| Formula | Symmetry | Theory | Remark | Bulk-to-shear modulus ratio | Longitudinal wave velocity [km/s] | Shear wave velocity [km/s] | Mean acoustic wave velocity [km/s] | θ_Debye [K] | Theoretical minimum κL [W/mK] | lab value |
|---|---|---|---|---|---|---|---|---|---|---|
| EuF3 | Pnma | r2SCAN | - | 2.30 | 5.30 | 2.78 | 3.11 | 397 | 1.1 | Debye temperature 283 K (from temperature dependence of Mössbauer spectral area, 10 to 295 K, 151Eu Mössbauer spectroscopy) |
| Sr2CaIn2Bi4 | C2/m | r2SCAN+rVV10 | metallic, and in good metals electrons carry most of the heat | 2.58 | 2.39 | 1.21 | 1.35 | 126 | 0.26 | - |
| YCo2Al9 | P6/mmm | r2SCAN | metallic, and in good metals electrons carry most of the heat | 1.79 | 6.86 | 3.88 | 4.32 | 503 | 1.2 | - |
| TlLu(CO3)2 | C2/c | r2SCAN | - | 2.06 | 3.70 | 2.01 | 2.24 | 277 | 0.74 | - |